Calculated properties

Q: What does DFT-r2SCAN give for Zr4RhGe [I422]?
A: The lattice parameter along the a axis is 6.616 angstrom, the lattice parameter c is 5.431 angstrom, the ρ is 7.550 g cm⁻³ and the average nearest-neighbour interatomic distance is 2.795 angstrom.

Task: estimate the DFT-r2SCAN result for magnesium mercury telluride (Mg<sub>3</sub>HgTe<sub>4</sub>) [P-43m, cubic] (at 4 GPa).
Answer: lattice parameter along the a axis 6.304 angstrom, ρ 5.196 g cm⁻³, average nearest-neighbour interatomic distance 2.721 angstrom, minimum first-shell distance around Mg 2.712 angstrom, longest Mg–neighbour distance in the first coordination sphere 2.712 angstrom and volume change -8.290 %

Task: estimate the DFT-r2SCAN result for NbW2Ir3 [P4/mmm].
Answer: lattice parameter along the a axis 2.791 angstrom, lattice parameter c 11.71 angstrom, ρ 18.88 g cm⁻³ and average nearest-neighbour interatomic distance 2.739 angstrom

Task: estimate the DFT-r2SCAN result for Ti<sub>2</sub>Si<sub>3</sub>C<sub>5</sub> [P3m1, trigonal].
Answer: lattice parameter along the a axis 3.176 angstrom, lattice parameter c 13.06 angstrom, ρ 3.493 g cm⁻³ and average nearest-neighbour interatomic distance 1.921 angstrom

Q: What does DFT-r2SCAN give for YSeF [P63mc]?
A: The lattice parameter along the a axis is 4.008 angstrom, the lattice parameter c is 9.032 angstrom, the ρ is 4.940 g cm⁻³ and the average nearest-neighbour interatomic distance is 2.525 angstrom.

Task: estimate the DFT-HSE06 result for Hg<sub>2</sub>Cu<sub>4</sub>SiGeS<sub>8</sub> [Pm, monoclinic] (uniaxial strain ε = +1% along [100]).
Answer: lattice parameter along the a axis 6.378 angstrom, cell length b 7.661 angstrom, lattice parameter c 6.540 angstrom, ρ 5.261 g cm⁻³, average nearest-neighbour interatomic distance 2.268 angstrom and minimum first-shell distance around Hg 2.547 angstrom

Q: What does DFT-PBEsol give for rubidium potassium sodium antimonide (RbKNaSb) [F-43m, cubic]?
A: The lattice parameter along the a axis is 8.139 angstrom, the ρ is 3.318 g cm⁻³ and the average nearest-neighbour interatomic distance is 3.524 angstrom.

Experimentally, WS2 (P63/mmc) has a = 3.18 Å (tungstenite) and a density of 7.7325 g/cm³ (molybdenite, 299 K, X-ray diffraction).
Q: What does HSE06+D3 give for 2H-WS<sub>2</sub>?
A: The lattice parameter along the a axis is 3.144 angstrom, the lattice parameter c is 12.58 angstrom, the ρ is 7.648 g cm⁻³, the average nearest-neighbour interatomic distance is 2.391 angstrom, the minimum first-shell distance around S is 2.391 angstrom and the longest S–neighbour distance in the first coordination sphere is 2.391 angstrom.